First-principles data

outward diffusion of O at the TiN(100) surface, adsorbed oxygen at 5.6 atoms per nm² (4 per cell), only the most loosely bound atom below the surface, moving from its most favorable site between 2.15 and 4.3 Å deep to the most favorable one at most 2.15 Å deep
functional: rev-vdW-DF2
remark: not checked against measurements; metastable, as a structure with a displaced host atom lies over 1 eV lower; the saddle leads to a state with a displaced host atom; not the effective barrier, as the route passes a lower minimum that would trap the atom
saddle-point energy relative to the initial site, ZPE not included: 1.77 eV

O diffusion toward the bulk at the Si-terminated IrSi(011) surface, lattice setting b < a < c, most weakly held atom of the O overlayer at 5.1 × 10¹⁴ atoms/cm² (4 per cell), the remaining atoms left on the surface, initial state the most stable site at depth ≤ 2.15 Å, final state the most stable site at depth 2.15–4.3 Å
functional: r²SCAN+rVV10 on rescaled rev-vdW-DF2 geometries
remark: not checked against measurements; the layer reconstructs the surface, and other reconstructions may be lower; a whole plane shifted sideways, so it may depend on the slab's size; metastable, as a structure with another adatom moved lies lower; the saddle leads to a state with a displaced host atom; the saddle leads to a state with another adatom moved; not the effective barrier, as the route passes a lower minimum that would trap the atom
saddle-point energy relative to the initial site, ZPE not included: 1.71 eV